DFT results

Formula; Space group; Case; Method; Result
Bi4PbS7; Cm; -; rev-vdW-DF2; enthalpy of formation -0.49 eV per atom
NaGdRuH6; F-43m; -; PBEsol; enthalpy of formation -0.54 eV per atom
C12H10Cl2HgN2O4; P-1; at 2 GPa; HSE12; theoretical bandgap 3.54 eV
BaZnSb2; I4/mmm; -; MACE-MPA-0 (machine-learned potential); enthalpy of formation -0.61 eV per atom
InLa5Se4; I4/m; -; LAK; density of electronic states g(E) within roughly 0.2 eV on either side of the Fermi level 0.426 states/eV per atom
C18H10Te4; P-1; at 1.5 GPa; r²SCAN+D3(BJ); "cell length a 6.713 Å; cell parameter along the c axis 8.444 Å; crystallographic density Dx 3.235 g/cm³; mean distance to the closest neighbouring atom 1.284 Å; shortest bond length from H to its first coordination sphere 1.079 Å; d_max from H to its first coordination shell 1.089 Å"
V2NiAl2B2; Cmmm; -; PBEsol; density of electronic states g(E) within roughly 0.2 eV on either side of the Fermi level 0.619 states/eV per atom
Fe8Pt; I4/mmm; no spin; r²SCAN; "density of electronic states g(E) within roughly 0.2 eV on either side of the Fermi level 1.581 states/eV per atom; ΔE relative to the FM-initialized calculation 874.6 meV per Fe atom"